Simulation summary

formula	space group	system	theory	remark	result
clean (2 × 1) Si(001) surface	-	band of the Ge-H stretch of GeH bonded to three Si (one mode per cell) at the reacting site after the step SiH2Cl2(g) → SiHCl2* + H* (at neighbouring atoms of two dimers in one row (bare Ge and bare Ge)), simulation cell of 2.4 nm²	GGA-PBEsol	the product may have lower forms	wave number (harmonic) 2004 cm^-1
β-Si₃N₄(0001) covered with NH₂ (6.0 nm⁻²) and NH (6.0 nm⁻²)	-	band of the antisymmetric N-H stretch of weakly hydrogen-bonded NH2 bonded to Si (one mode per cell) at the reacting site after the step N-H* + SiMe3Cl → N-SiMe2Cl* + CH4, simulation cell of 1.5 nm²	GGA-PBEsol	such values missed their lab check in r2SCAN+rVV10; the product may have lower forms	wave number (harmonic) 3457 cm^-1
a-SiO₂ surface at a coverage of 4.1 OH/nm²	-	band of the antisymmetric Si-O stretch of O bonded to two Si (one mode per cell) at the reacting site after the step O-H* + SiHCl3 → O-SiHCl2* + HCl, simulation cell of 1.5 nm²	r2SCAN+rVV10	such values missed their lab check in r2SCAN+rVV10; one small patch, and a learned potential made the glass; the product may have lower forms	wave number (harmonic) 1146 cm^-1; harmonic wavenumber with deuterium substituted for hydrogen 1143 cm^-1
monoclinic HfO₂	P2₁/c, no. 14	Sr–N complex (Sr_Hf–N_O), charge -1, at a 3-fold site of O, C1 symmetry, local vibrational mode: the only one	HSE06 at r2SCAN's lattice	its lab check passed, but had no case like this; may lie within the host's longitudinal optical band	wave number within the harmonic approximation 893 cm^-1
hydroxyl-terminated α-Al₂O₃(0001) (15.3 μ-OH/nm²)	-	band of the antisymmetric deformation of CH3 bonded to Si (mixed with the antisymmetric deformation of CH3 bonded to N; 4 modes per cell) at the reacting site after the step O-H* + SiMe2(NMe2)2 → O-SiMe2(NMe2)* + HNMe2, simulation cell of 1.4 nm²	rev-vdW-DF2	such values missed their lab check in r2SCAN+rVV10; the product may have lower forms	harmonic freq. (intensity-weighted avg.) 1427 cm^-1